First-principles data

monoclinic As1 B3 P3 Sb1 [Cm] by DFT-HSE06 → calculated band-gap energy 0.00 eV
Cu2Ge2SSe3 [Cmmm] by DFT-HSE06 → calculated band-gap energy 0.00 eV
monoclinic C6H8N2O2 [P21/c] by vdW-DF-cx → calculated band-gap energy 2.19 eV
CsFe2P2 [I4/mmm] by DFT-r2SCAN → calculated band-gap energy 0.00 eV
orthorhombic Hg2 Se1 Te1 [I212121] by DFT (LDA) → calculated band-gap energy 0.00 eV
hexagonal Al6 Ga2 Mn1 [P-62m] by DFT-r2SCAN → calculated band-gap energy 0.00 eV
rhombohedral stannic sulfide (SnS2) [R-3m], [1-100] axis strained uniaxially by -2.4% by r2SCAN+D3(BJ) → calculated band-gap energy 1.27 eV; vs measured: unstrained SnS2 (2H, P-3m1): band gap = 2.2 eV (indirect)
Bi1 Ge1 Sc1 Te4, 2D sheet, +0.5% equibiaxial in-plane strain by DFT-HSE06 → calculated band-gap energy 1.24 eV
orthorhombic Cd2 Hg3 S3 Se2 [Imm2] by DFT-HSE06 → calculated band-gap energy 0.74 eV
orthorhombic Ag2 Al1 Ga1 Mg12 [Cmmm], ε_biax = -0.5% in the (001) plane by DFT-PBEsol → calculated band-gap energy 0.00 eV
rhombohedral Al7 N1 P2 Sb4 [R3m] by DFT-r2SCAN → calculated band-gap energy 0.00 eV
trigonal Nb1 S3 Se5 W3 [P3m1], (0001) plane strained biaxially by +2%, remaining dimensions unchanged by HSE06+D3(BJ) → calculated band-gap energy 0.00 eV